r2SCAN+rVV10 predicts that Ag2 Ge1 Te3 (Imm2) has a wavelength of the reflectance dip of 620 nm and a reflectance at the dip minimum of 27 %.

r2SCAN gives Al2 Hf1 Rh1 (Cmcm) a Hf 5d partial density of states at the Fermi level per eV per Hf atom of 0.84, a Rh 4d partial density of states at the Fermi level per eV per Rh atom of 0.35 and an Al 3p partial density of states at the Fermi level per eV per Al atom of 0.24.

HSE06 predicts that Ca1 Gd2 O4 (Pnma) has a calculated energy gap of 5.0 eV.

r2SCAN predicts that B1 Ba1 H1 O3 (P2$_{1}$/c) has an EFG V$_{zz}$ (Ba) of -9.84 ×10²¹ V/m², a Ba quadrupolar asymmetry parameter η$_{Q}$ of 0.34, an absolute value of the nuclear quadrupole coupling constant of barium of 56.2 MHz, a highest zero-field quadrupole resonance frequency of the Ba nuclei of 28.6 MHz, an EFG V$_{zz}$ (H) of 2.31 ×10²¹ V/m² and a H quadrupolar asymmetry parameter η$_{Q}$ of 0.11.

r2SCAN predicts that Zr2Pt3Al5 (Cmc21) (remark: metallic, and in good metals electrons carry most of the heat) has a B/G of 2.31, a longitudinal wave velocity of 5.16 km/s, a shear sound velocity of 2.70 km/s, an average speed of sound of 3.03 km/s, a Debye temperature of 351 K and a glass limit of κ$_{lat}$ of 0.89 W m⁻¹ K⁻¹.

r2SCAN+rVV10 gives Ag2PbCdCl6 (R-3) a convex hull distance ΔE$_{hull}$ of 45 meV atom⁻¹, a cohesive energy of 2.96 eV atom⁻¹, a density of 4.76 g/cm^3 and a ΔE$_{f}$ with SOC of -1.058 eV atom⁻¹.

r2SCAN predicts that LiNb(PO4)2 (C2/m) has an EFG V$_{zz}$ (Li) of -0.52 ×10²¹ V/m², a Li quadrupolar asymmetry parameter η$_{Q}$ of 0.00, an absolute value of the nuclear quadrupole coupling constant of lithium of 0.507 MHz, a highest zero-field quadrupole resonance frequency of the Li nuclei of 0.254 MHz, an EFG V$_{zz}$ (Nb) of 3.23 ×10²¹ V/m² and a Nb quadrupolar asymmetry parameter η$_{Q}$ of 0.47.

HSE06 gives Li4 Np1 Sc3 Te8 (R-3m) a calculated energy gap of 0.9 eV.

r2SCAN shifted to the HSE06 gap gives B2 O6 Pm1 Sc1 (R-3) a static refractive index n(0) of 1.79, a high-frequency dielectric constant of 3.19, a real refractive index (589 nm) of 1.81, a Δn (long-wavelength limit) of 0.058, a birefringence (λ = 589 nm) of 0.060 and a constringence of 55.

r2SCAN gives RhPuF6 (R-3) an electron eff. mass (ab plane) of 2.9 m0 and an electron effective mass along c of 3.0 m0.

r2SCAN predicts that LaRhAl6 (P4/mmm) has an ε$_{1}$ at 633 nm of -2.2 and an absorptive part ε$_{2}$ of the complex permittivity for 633 nm light of 21.

r2SCAN+rVV10 gives C3H5KO4 (P21/c) an average volume per atom of 10 Å^3/atom.